Calculated properties

| Compound | Space group | Method | Result |
|---|---|---|---|
| C<sub>4</sub>Ca<sub>3</sub>Ru | C2/m | r²SCAN | average Bader charge of Ca 1.43 e; average Bader charge of Ru -0.65 e; average Bader charge of C -0.91 e |
| CaGe<sub>2</sub>Pd<sub>2</sub> | I4/mmm | r²SCAN | average Bader charge of Ca 1.45 e; average Bader charge of Pd -0.60 e; average Bader charge of Ge -0.13 e |
| Cl<sub>2</sub>Cu<sub>2</sub>IK | P2<sub>1</sub>/m | r²SCAN+rVV10 | average Bader charge of K 0.86 e; average Bader charge of Cu 0.45 e; average Bader charge of I -0.36 e; average Bader charge of Cl -0.71 e |
| Ba<sub>3</sub>In<sub>5</sub> | Cmcm | r²SCAN | average Bader charge of Ba 1.17 e; average Bader charge of In -0.70 e |